First-principles data

Compound & Case & Functional & Remark & ΔE of the final state (reference: passivated site alone at q = 0 and free HF) [eV] \\
\hline
Ge dangling bond backed by two Ge atoms and one Si atom near the interface of SiO$_2$ on Si$_{0.25}$Ge$_{0.75}$(001) at its own lattice constant & 0.5 Å into the Si0.25Ge0.75 from interface 2, total charge 0, reaction: Ge-H + HF → Ge-F + H2 & r²SCAN+rVV10 & one path at one site in one model; the products have a lower arrangement; not checked against measurements & 0.21 \\